First-principles data

Calculations on La$_2$YLuO$_6$ (space group P3m1, no. 156) (+1.5% uniaxial strain along [11-20], other dimensions held) with PBE (remark: doubtful) yield an orientationally averaged effective hole mass (harmonic average) of 4.342 mₑ.
Calculations on ordered Hg$_{0.5}$Zn$_{0.5}$S (space group P3m1, no. 156) with PBEsol yield an orientationally averaged effective hole mass (harmonic average) of 0.171 mₑ, an arithmetic mean of the Voigt and Reuss shear moduli of 22.31 GPa, a Young's modulus E in the Hill approximation of 60.19 GPa, an elastic constant C$_{11}$ of 91.12 GPa and an elastic constant C$_{12}$ of 50.81 GPa.
With LDA, we obtain for GaBN$_2$ (space group P-62m, no. 189) an orientationally averaged effective hole mass (harmonic average) of 1.114 mₑ.
With PBE, we obtain for ScGa2Al3N6 (space group P3m1) an orientationally averaged effective hole mass (harmonic average) of 0.724 mₑ, an arithmetic mean of the Voigt and Reuss shear moduli of 87.78 GPa, a Young's modulus E in the Hill approximation of 225.4 GPa, an elastic constant C$_{11}$ of 315.5 GPa and an elastic constant C$_{12}$ of 112.0 GPa.
With PBE+D3(BJ), we obtain for Al4TeSeS2 (space group P3m1) (+3% uniaxial strain along [11-20]) (remark: doubtful: the gap is so narrow that the bands may be inverted) an orientationally averaged effective hole mass (harmonic average) of 0.303 mₑ.
Calculations on Hf3ZrS8 (space group C2/m) (+1.5% biaxial strain in the (100) plane) with PBE+D3(BJ) yield an orientationally averaged effective hole mass (harmonic average) of 0.667 mₑ, an E$_{strain}$ of 4.768 meV per atom and a ⟨σ$_∥$⟩ (tension positive) of 2.392 GPa.
Calculations on cubic CsGeBr3 (space group Pm-3m) with PBEsol yield an orientationally averaged effective hole mass (harmonic average) of 0.032 mₑ, an arithmetic mean of the Voigt and Reuss shear moduli of 14.77 GPa, a Young's modulus E in the Hill approximation of 37.40 GPa, an elastic constant C$_{11}$ of 58.25 GPa and an elastic constant C$_{12}$ of 10.80 GPa.
Calculations on cubic perovskite PbSnO3 (space group Pm-3m) with PBE (remark: doubtful) yield an orientationally averaged effective hole mass (harmonic average) of 1.503 mₑ.
Calculations on Ba2ZrSnO6 (space group P4/mmm) (-3% uniaxial strain along [001]) with PBE yield an orientationally averaged effective hole mass (harmonic average) of 1.117 mₑ.
With r2SCAN, we obtain for ordered CdS$_{0.1}$Se$_{0.9}$ (space group Cm, no. 8) (+1.5% shear strain between [010] and [100]) an orientationally averaged effective hole mass (harmonic average) of 0.270 mₑ.
Calculations on Ge$_2$BiInS$_5$ (space group P3m1, no. 156) with TASK yield an orientationally averaged effective hole mass (harmonic average) of 0.432 mₑ.
Calculations on Ga$_2$Al$_3$BN$_6$ (space group P3m1, no. 156) with PBE yield an orientationally averaged effective hole mass (harmonic average) of 0.783 mₑ.